Simulation summary

crystal	space group	case	method	result
H8N2IBr	P4mm	-	r2SCAN0	computed E_g 5.91 eV
CeNiSi4	Cmcm	-	r2SCAN	calculated density 5.303 g/cm³; mean NN distance 2.473 angstrom; unit-cell edge length a 3.836 angstrom; lattice constant b 17.39 angstrom; c-axis lattice parameter 5.843 angstrom; nearest-neighbor distance averaged over Si atoms 2.392 angstrom
PdF4	I4_1md	silver on the palladium site, site fraction 1/8	HSE06	computed largest energy gap near the Fermi level 1.656 eV; computed energy gap between occupied and unoccupied states 1.656 eV; net μ_spin per cell 1 Bohr magnetons; maximum local spin moment 0.354 Bohr magnetons
MnPdS2	R-3m	(10-10) surface, 3.6 Å film	HSE06	density of states within about 0.2 eV of the Fermi energy 0.230 states/eV per atom; spin polarisation near the Fermi level 60.59 %; maximum local spin moment 3.426 Bohr magnetons
LiYI4	P2/m	-	HSE06+D3	cell volume per atom 38.3 Å³ per atom
L12 TaRh3	-	tin on the tantalum site, site fraction 1/8	r2SCAN	substitutional energy 1.28 eV
Nb4Mo2SiGe3	Amm2	-	vdW-DF2	cell volume per atom 17.3 Å³ per atom
RbHgBiBr6	P312	-	HSE06	computed E_g 3.43 eV